optPBE-vdW gives Mo<sub>2</sub>Cr<sub>3</sub>Fe in R-3m (same cell size and shape as Nb<sub>2</sub>Cr<sub>3</sub>Fe) a net magnetic moment of 0.2 μB/atom. SCAN+rVV10 predicts that TiN in P-6m2 has a net magnetic moment of 0.4 μB/atom. PBEsol gives TaMn<sub>4</sub>PtC<sub>2</sub> in Immm a net magnetic moment of 0.1 μB/atom. r²SCAN predicts that Ni<sub>7</sub>Au<sub>2</sub> in P-31m has a net magnetic moment of 0.5 μB/atom. HSE06 predicts that Ca<sub>2</sub>MnMoO<sub>6</sub> in I4/m (remark: doubtful) has a net magnetic moment of 0.1 μB/atom. HSE06 predicts that manganese silicon nitride in P6<sub>3</sub>/mmc (remark: not the ground state) has a net magnetic moment of 0.8 μB/atom. LDA predicts that Mg<sub>5</sub>CrNi<sub>2</sub>O<sub>8</sub> in P4/mmm (remark: doubtful: the run may have ended in a false, metastable or unconverged electronic or spin state) has a net magnetic moment of 0.0 μB/atom. BLYP predicts that Fe<sub>3</sub>GaN in Cmcm (+1.5% (001) biaxial strain) has a net magnetic moment of 1.1 μB/atom. PBEsol predicts that BaFeNiP<sub>2</sub> in F222 has a net magnetic moment of 0.0 μB/atom. PBEsol+SOC predicts that Ir<sub>8</sub>Fe in I4/mmm has a net magnetic moment of 0.2 μB/atom. HSE06 gives Na<sub>2</sub>ZnMnCl<sub>6</sub> in R3 a net magnetic moment of 0.5 μB/atom. PBEsol gives Mn<sub>14</sub>FeSn in Amm2 (remark: doubtful) a net magnetic moment of 0.1 μB/atom.